Calculated properties

r²SCAN gives a Zn atom (bonded to 5 O; 3.52 Å from the defect) at interstitial H (charge -1; as H on metal; nearest metals Ga at 1.5 Å, Ga at 2.3 Å, Zn at 2.5 Å, Zn at 3.0 Å and Ga at 3.1 Å) in amorphous In-Ga-Zn-O (In:Ga:Zn = 1:1:4) (remark: not checked against measurements; a learned potential made the glass; usually not the lowest form at this charge; without the cell's charged background, about 0.2 eV higher per unit of positive charge; with the core hole its sign may differ) an initial-state chemical shift of the Zn 1s binding energy from its mean in the defect-free film of -0.60 eV and an initial-state contribution to the Zn 1s binding energy shift, referenced to the same atom with no defect present of -0.03 eV.
r²SCAN gives a Zn atom (with a share of the trapped electrons; neighbours O at 1.94 and 2.09 Å; nearest metal Zn at 2.36 Å; 2.7 Å from the defect) at interstitial H (charge -1; as a hydroxyl; nearest metals Zn at 2.4 Å, Ga at 2.4 Å, Zn at 2.4 Å, Zn at 2.7 Å and Zn at 2.7 Å) in a-GaZnO (Ga:Zn = 1:2) (remark: not checked against measurements; a learned potential made the glass; metals trap two of the electrons, and in HSE06 such forms are almost never as stable as charge +1; without the cell's charged background, about 0.2 eV higher per unit of positive charge; with the core hole its sign may differ) an initial-state chemical shift of the Zn 1s binding energy from its mean in the defect-free film of 0.93 eV and an initial-state contribution to the Zn 1s binding energy shift, referenced to the same atom with no defect present of 0.72 eV.
r²SCAN predicts that a Zn atom (bonded to 3 O; to 4 O without the defect; 2.75 Å from the defect) at an O vacancy (charge 0; the missing O was bonded to 2 Ga and 2 Zn; nearest metals Ga at 1.4 Å, Ga at 1.6 Å, Zn at 2.3 Å, Zn at 2.8 Å and Zn at 2.9 Å) in a-GaZnO (Ga:Zn = 1:1) (remark: not checked against measurements; a learned potential made the glass; with the core hole its sign may differ) has an initial-state chemical shift of the Zn 1s binding energy from its mean in the defect-free film of 0.72 eV and an initial-state contribution to the Zn 1s binding energy shift, referenced to the same atom with no defect present of 0.37 eV.
r²SCAN gives a Zn atom (bonded to 5 O; 3.77 Å from the defect) at interstitial H (charge -1; as H on metal; nearest metals Ga at 1.6 Å, Zn at 2.5 Å, Ga at 2.7 Å, In at 2.9 Å and In at 3.3 Å) in amorphous In-Ga-Zn-O (In:Ga:Zn = 1:4:1) (remark: not checked against measurements; a learned potential made the glass; usually not the lowest form at this charge; without the cell's charged background, about 0.2 eV higher per unit of positive charge; with the core hole its sign may differ) an initial-state chemical shift of the Zn 1s binding energy from its mean in the defect-free film of 0.03 eV and an initial-state contribution to the Zn 1s binding energy shift, referenced to the same atom with no defect present of -0.60 eV.
r²SCAN predicts that a Zn atom (bonded to 4 O; 3.45 Å from the defect) at interstitial H (charge -1; as H on metal; nearest metals Ga at 1.6 Å, Zn at 2.0 Å, Zn at 2.1 Å, Zn at 3.2 Å and Zn at 3.3 Å) in amorphous In-Ga-Zn-O (In:Ga:Zn = 1:3:6) (remark: not checked against measurements; a learned potential made the glass; usually not the lowest form at this charge; without the cell's charged background, about 0.2 eV higher per unit of positive charge; with the core hole its sign may differ) has an initial-state chemical shift of the Zn 1s binding energy from its mean in the defect-free film of -0.06 eV and an initial-state contribution to the Zn 1s binding energy shift, referenced to the same atom with no defect present of -0.19 eV.
r²SCAN gives a Zn atom (bonded to 3 O and 1 H; to 4 O without the defect; 1.74 Å from the defect) at an O vacancy holding one H (charge +1; as H on metal; the missing O was bonded to 2 Ga and 1 Zn; nearest metals Ga at 1.7 Å, Zn at 1.8 Å, Ga at 3.0 Å, Zn at 3.5 Å and Zn at 3.5 Å) in a-GaZnO (Ga:Zn = 1:5) (remark: not checked against measurements; a learned potential made the glass; includes a lasting rearrangement of the glass; without the cell's charged background, about 0.2 eV higher per unit of positive charge; with the core hole its sign may differ) an initial-state chemical shift of the Zn 1s binding energy from its mean in the defect-free film of 0.42 eV and an initial-state contribution to the Zn 1s binding energy shift, referenced to the same atom with no defect present of 0.57 eV.
r²SCAN gives a Zn atom (bonded to 4 O; 4.00 Å from the defect) at an O vacancy holding one H (charge -1; as H on metal; the missing O was bonded to 3 In and 1 Zn; nearest metals In at 1.9 Å, In at 2.2 Å, In at 2.2 Å, In at 2.4 Å and Zn at 2.9 Å) in amorphous In-Ga-Zn-O (In:Ga:Zn = 4:2:3) (remark: not checked against measurements; a learned potential made the glass; it may ionize in a larger cell; metals trap two of the electrons, and in HSE06 such forms are almost never as stable as charge +1; without the cell's charged background, about 0.2 eV higher per unit of positive charge; with the core hole its sign may differ) an initial-state chemical shift of the Zn 1s binding energy from its mean in the defect-free film of -0.13 eV and an initial-state contribution to the Zn 1s binding energy shift, referenced to the same atom with no defect present of -0.06 eV.
r²SCAN predicts that a Zn atom (bonded to 4 O; 2.35 Å from the defect) at interstitial H (charge -1; as a hydroxyl; nearest metals Zn at 2.3 Å, Zn at 2.5 Å, Zn at 2.6 Å, In at 2.7 Å and Ga at 3.3 Å) in amorphous InGaZnO4 (remark: not checked against measurements; a learned potential made the glass; it may ionize in a larger cell; metals trap two of the electrons, and in HSE06 such forms are almost never as stable as charge +1; without the cell's charged background, about 0.2 eV higher per unit of positive charge; with the core hole its sign may differ) has an initial-state chemical shift of the Zn 1s binding energy from its mean in the defect-free film of -0.31 eV and an initial-state contribution to the Zn 1s binding energy shift, referenced to the same atom with no defect present of -0.51 eV.
r²SCAN gives a Zn atom (bonded to 4 O; 3.82 Å from the defect) at interstitial H (charge -1; as a hydroxyl; nearest metals Ga at 2.4 Å, Ga at 2.5 Å, Zn at 2.6 Å, Zn at 2.7 Å and In at 2.8 Å) in amorphous In-Ga-Zn-O (In:Ga:Zn = 1:3:2) (remark: not checked against measurements; a learned potential made the glass; metals trap two of the electrons, and in HSE06 such forms are almost never as stable as charge +1; without the cell's charged background, about 0.2 eV higher per unit of positive charge; with the core hole its sign may differ) an initial-state chemical shift of the Zn 1s binding energy from its mean in the defect-free film of -0.30 eV and an initial-state contribution to the Zn 1s binding energy shift, referenced to the same atom with no defect present of -0.05 eV.
r²SCAN gives a Zn atom (bonded to 4 O; 3.41 Å from the defect) at an O vacancy (charge +2; the missing O was bonded to 2 In and 1 Ga; nearest metals In at 2.2 Å, In at 2.5 Å, Ga at 3.0 Å, Ga at 3.1 Å and In at 3.3 Å) in amorphous In-Ga-Zn-O (In:Ga:Zn = 3:1:2) (remark: not checked against measurements; a learned potential made the glass; includes a lasting rearrangement of the glass; without the cell's charged background, about 0.2 eV higher per unit of positive charge; with the core hole its sign may differ) an initial-state chemical shift of the Zn 1s binding energy from its mean in the defect-free film of -0.34 eV and an initial-state contribution to the Zn 1s binding energy shift, referenced to the same atom with no defect present of -0.35 eV.
r²SCAN predicts that a Zn atom (bonded to 4 O; 2.92 Å from the defect) at an O vacancy (charge +2; the missing O was bonded to 1 Ga and 3 Zn; nearest metals Zn at 2.2 Å, Zn at 2.4 Å, Ga at 2.7 Å, Zn at 2.9 Å and In at 3.5 Å) in amorphous In-Ga-Zn oxide (In:Ga:Zn = 1:2:1) (remark: not checked against measurements; a learned potential made the glass; without the cell's charged background, about 0.2 eV higher per unit of positive charge; with the core hole its sign may differ) has an initial-state chemical shift of the Zn 1s binding energy from its mean in the defect-free film of 0.37 eV and an initial-state contribution to the Zn 1s binding energy shift, referenced to the same atom with no defect present of 0.61 eV.
r²SCAN predicts that a Zn atom (neighbours O at 1.90, 1.95 and 2.00 Å; H at 1.69 Å; nearest metal In at 3.06 Å; 1.69 Å from the defect) at interstitial H (charge -1; as H on metal; nearest metals Zn at 1.7 Å, In at 1.8 Å, Zn at 2.5 Å, In at 2.8 Å and Zn at 3.3 Å) in a-InZnO (In:Zn = 1:1) (remark: not checked against measurements; a learned potential made the glass; usually not the lowest form at this charge; without the cell's charged background, about 0.2 eV higher per unit of positive charge; with the core hole its sign may differ) has an initial-state chemical shift of the Zn 1s binding energy from its mean in the defect-free film of 0.21 eV and an initial-state contribution to the Zn 1s binding energy shift, referenced to the same atom with no defect present of 0.13 eV.
r²SCAN gives a Zn atom (bonded to 3 O; to 4 O without the defect; 1.81 Å from the defect) at an O vacancy (charge 0; the missing O was bonded to 1 Ga and 2 Zn; nearest metals Ga at 1.6 Å, Zn at 1.7 Å, Zn at 1.8 Å, In at 3.0 Å and Ga at 3.4 Å) in amorphous In-Ga-Zn-O (In:Ga:Zn = 5:1:3) (remark: not checked against measurements; a learned potential made the glass; with the core hole its sign may differ) an initial-state chemical shift of the Zn 1s binding energy from its mean in the defect-free film of 1.05 eV and an initial-state contribution to the Zn 1s binding energy shift, referenced to the same atom with no defect present of 0.81 eV.
r²SCAN gives a Zn atom (bonded to 4 O; 3.61 Å from the defect) at an O vacancy (charge 0; the missing O was bonded to 1 In and 2 Ga; nearest metals In at 1.4 Å, Ga at 2.0 Å, Ga at 2.5 Å, Zn at 3.5 Å and Ga at 3.5 Å) in amorphous In-Ga-Zn-O (In:Ga:Zn = 2:3:1) (remark: not checked against measurements; a learned potential made the glass; with the core hole its sign may differ) an initial-state chemical shift of the Zn 1s binding energy from its mean in the defect-free film of -0.16 eV and an initial-state contribution to the Zn 1s binding energy shift, referenced to the same atom with no defect present of -0.07 eV.
r²SCAN predicts that a Zn atom (bonded to 4 O; 2.96 Å from the defect) at interstitial H (charge -1; as H on metal; nearest metals Zn at 1.8 Å, Zn at 1.9 Å, In at 2.1 Å, Zn at 2.9 Å and Zn at 3.0 Å) in a-InZnO (In:Zn = 1:3) (remark: not checked against measurements; a learned potential made the glass; usually not the lowest form at this charge; without the cell's charged background, about 0.2 eV higher per unit of positive charge; with the core hole its sign may differ) has an initial-state chemical shift of the Zn 1s binding energy from its mean in the defect-free film of 0.42 eV and an initial-state contribution to the Zn 1s binding energy shift, referenced to the same atom with no defect present of 0.14 eV.
r²SCAN predicts that a Zn atom (bonded to 4 O; 3.53 Å from the defect) at an O vacancy holding one H (charge -1; as H on metal; the missing O was bonded to 3 Ga; nearest metals Ga at 1.3 Å, Ga at 2.0 Å, Ga at 2.4 Å, Ga at 3.0 Å and Ga at 3.5 Å) in a-GaZnO (Ga:Zn = 5:1) (remark: not checked against measurements; a learned potential made the glass; metals trap two of the electrons, and in HSE06 such forms are almost never as stable as charge +1; without the cell's charged background, about 0.2 eV higher per unit of positive charge; with the core hole its sign may differ) has an initial-state chemical shift of the Zn 1s binding energy from its mean in the defect-free film of 0.31 eV and an initial-state contribution to the Zn 1s binding energy shift, referenced to the same atom with no defect present of -0.08 eV.
r²SCAN gives a Zn atom (bonded to 4 O and 2 H; to 4 O without the defect; 1.89 Å from the defect) at an O vacancy holding two H (charge 0; as two H on metals; the missing O was bonded to 2 In, 1 Ga and 1 Zn; nearest metals Zn at 1.9 Å, Ga at 2.1 Å, In at 2.5 Å, In at 3.1 Å and In at 3.6 Å) in amorphous In-Ga-Zn oxide (In:Ga:Zn = 3:2:1) (remark: not checked against measurements; a learned potential made the glass; with the core hole its sign may differ) an initial-state chemical shift of the Zn 1s binding energy from its mean in the defect-free film of 0.82 eV and an initial-state contribution to the Zn 1s binding energy shift, referenced to the same atom with no defect present of 0.57 eV.
r²SCAN predicts that a Zn atom (neighbours O at 1.91, 1.93, 2.06 and 2.11 Å; nearest metal Zn at 2.74 Å; 3.86 Å from the defect) at an O vacancy (charge +2; the missing O was bonded to 1 Ga and 2 Zn; nearest metals Ga at 1.9 Å, Zn at 2.9 Å, Ga at 2.9 Å, Zn at 3.0 Å and Zn at 3.1 Å) in amorphous Ga-Zn oxide (Ga:Zn = 2:1) (remark: not checked against measurements; a learned potential made the glass; without the cell's charged background, about 0.2 eV higher per unit of positive charge; with the core hole its sign may differ) has an initial-state chemical shift of the Zn 1s binding energy from its mean in the defect-free film of 0.29 eV and an initial-state contribution to the Zn 1s binding energy shift, referenced to the same atom with no defect present of 0.54 eV.
r²SCAN gives a Zn atom (bonded to 4 O; 2.30 Å from the defect) at interstitial H (charge +1; as a hydroxyl; nearest metals Zn at 2.3 Å, In at 2.5 Å, Zn at 2.6 Å, In at 2.7 Å and Zn at 3.2 Å) in amorphous In-Ga-Zn oxide (In:Ga:Zn = 1:1:2) (remark: not checked against measurements; a learned potential made the glass; without the cell's charged background, about 0.2 eV higher per unit of positive charge; with the core hole its sign may differ) an initial-state chemical shift of the Zn 1s binding energy from its mean in the defect-free film of -0.28 eV and an initial-state contribution to the Zn 1s binding energy shift, referenced to the same atom with no defect present of 0.12 eV.
r²SCAN predicts that a Zn atom (bonded to 4 O; 3.72 Å from the defect) at an O vacancy (charge +2; the missing O was bonded to 2 In and 1 Ga; nearest metals In at 2.2 Å, Ga at 2.7 Å, Zn at 2.7 Å, In at 2.7 Å and Zn at 3.0 Å) in amorphous In-Ga-Zn-O (In:Ga:Zn = 2:1:1) (remark: not checked against measurements; a learned potential made the glass; without the cell's charged background, about 0.2 eV higher per unit of positive charge; with the core hole its sign may differ) has an initial-state chemical shift of the Zn 1s binding energy from its mean in the defect-free film of 0.09 eV and an initial-state contribution to the Zn 1s binding energy shift, referenced to the same atom with no defect present of 0.09 eV.
r²SCAN predicts that a Zn atom (bonded to 4 O; 3.80 Å from the defect) at an O vacancy (charge 0; the missing O was bonded to 1 In, 1 Ga and 2 Zn; nearest metals Ga at 1.7 Å, In at 1.8 Å, Zn at 1.9 Å, Zn at 2.8 Å and Zn at 2.9 Å) in amorphous In-Ga-Zn-O (In:Ga:Zn = 5:1:6) (remark: not checked against measurements; a learned potential made the glass; with the core hole its sign may differ) has an initial-state chemical shift of the Zn 1s binding energy from its mean in the defect-free film of -0.18 eV and an initial-state contribution to the Zn 1s binding energy shift, referenced to the same atom with no defect present of -0.06 eV.
r²SCAN gives a Zn atom (bonded to 4 O; to 3 O without the defect; 3.58 Å from the defect) at interstitial H (charge -1; as H on metal; nearest metals In at 1.8 Å, In at 1.9 Å, Zn at 3.1 Å, In at 3.3 Å and Ga at 3.3 Å) in amorphous In-Ga-Zn oxide (In:Ga:Zn = 4:1:1) (remark: not checked against measurements; a learned potential made the glass; usually not the lowest form at this charge; without the cell's charged background, about 0.2 eV higher per unit of positive charge; with the core hole its sign may differ) an initial-state chemical shift of the Zn 1s binding energy from its mean in the defect-free film of -0.63 eV and an initial-state contribution to the Zn 1s binding energy shift, referenced to the same atom with no defect present of -1.36 eV.
r²SCAN gives a Zn atom (bonded to 4 O; 3.87 Å from the defect) at an O vacancy holding one H (charge -1; as H on metal; the missing O was bonded to 2 Ga and 1 Zn; nearest metals Zn at 1.7 Å, Ga at 1.8 Å, Ga at 2.6 Å, Zn at 2.9 Å and In at 3.2 Å) in amorphous In-Ga-Zn-O (In:Ga:Zn = 2:1:2) (remark: not checked against measurements; a learned potential made the glass; it may ionize in a larger cell; metals trap two of the electrons, and in HSE06 such forms are almost never as stable as charge +1; includes a lasting rearrangement of the glass; without the cell's charged background, about 0.2 eV higher per unit of positive charge; with the core hole its sign may differ) an initial-state chemical shift of the Zn 1s binding energy from its mean in the defect-free film of 0.17 eV and an initial-state contribution to the Zn 1s binding energy shift, referenced to the same atom with no defect present of 0.06 eV.
r²SCAN gives a Zn atom (bonded to 4 O; 3.38 Å from the defect) at an O vacancy holding one H (charge +1; as H on metal; the missing O was bonded to 2 In, 1 Ga and 1 Zn; nearest metals In at 2.1 Å, In at 2.3 Å, Ga at 2.3 Å, Zn at 3.0 Å and Zn at 3.4 Å) in amorphous In-Ga-Zn-O (In:Ga:Zn = 2:1:3) (remark: not checked against measurements; a learned potential made the glass; without the cell's charged background, about 0.2 eV higher per unit of positive charge; with the core hole its sign may differ) an initial-state chemical shift of the Zn 1s binding energy from its mean in the defect-free film of 0.10 eV and an initial-state contribution to the Zn 1s binding energy shift, referenced to the same atom with no defect present of -0.01 eV.